Simulation summary

According to r²SCAN+SOC, the neutral tin vacancy in Ag₂La₅Sn (space group I4/mcm) (32-atom supercell) has a density of states within about 0.4 eV of the Fermi level of 1.170 states/eV per atom.
According to AM05, neutral niobium on the rhodium site in Co₂Nb₂Rh (space group P4/mbm) (30-atom supercell) has a density of states within about 0.4 eV of the Fermi level of 0.804 states/eV per atom.
At the PBEsol level, AgPd (space group P-6m2) shows a density of states within about 0.4 eV of the Fermi level of 0.506 states/eV per atom.
According to HISS, Sr3Al2SnO9 (space group P-3m1) (remark: doubtful: the average over energy may be far from the value at the Fermi level itself, and can even change the other way) has a density of states within about 0.4 eV of the Fermi level of 0.431 states/eV per atom.
According to LDA, C11b Cr2Al (space group I4/mmm) (remark: doubtful: the average over energy may be far from the value at the Fermi level itself, and can even change the other way) has a density of states within about 0.4 eV of the Fermi level of 0.800 states/eV per atom.
According to r²SCAN, Hf₇Ir₄Ti (space group Cm) (dopants close together) has a density of states within about 0.4 eV of the Fermi level of 0.557 states/eV per atom.
At the r²SCAN+SOC level, B substituting for C in V3GaC (space group Cmcm) (1 in 6) shows a density of states within about 0.4 eV of the Fermi level of 0.640 states/eV per atom.
According to HSEsol, a neutral Pt vacancy (site 1 of 5) in Pt5Se8Te2 (space group P3m1) (45-atom cell) has a density of states within about 0.4 eV of the Fermi level of 0.219 states/eV per atom.
According to HSE06, Sb substituting for Si (next to 5 Si, 4 V and 1 W) in VW2MoSi8 (space group P4/mmm) (1 in 32) has a density of states within about 0.4 eV of the Fermi level of 0.167 states/eV per atom.
At the HSE12 level, the neutral platinum vacancy (site 3 of 4) in GePt₂Si (space group Pmc2₁) (32-atom supercell) shows a density of states within about 0.4 eV of the Fermi level of 0.191 states/eV per atom.
At the LDA level, substitutional palladium on the nickel site (site 1 of 4) in CoFe₄Ni₁₁ (space group P4/mmm) (9.09% Pd doping) shows a density of states within about 0.4 eV of the Fermi level of 0.987 states/eV per atom, a spin polarisation near the Fermi level of -52.55 %, a net spin moment of the cell of 19.04 μB and a largest spin moment on one atom of 2.800 μB.
At the rMS-RPBEl level, neutral carbon on the silicon site (site 5 of 5) in C₃Si₅ (space group P3m1) (32-atom supercell) shows a density of states within about 0.4 eV of the Fermi level of 0.140 states/eV per atom.